Computed values

Crystal & System & Functional & Remark & Solute binding energy relative to a substitutional site in bulk NiSi₂, negative if bound [eV] \\
\hline
Al substituting for Si at the Σ5 (210)[001] symmetric tilt grain boundary in fluorite NiSi₂ & replacing silicon 2.3 Å from the grain-boundary plane, one solute atom for every 1.30 nm² & r²SCAN & not checked against measurements & 0.04 \\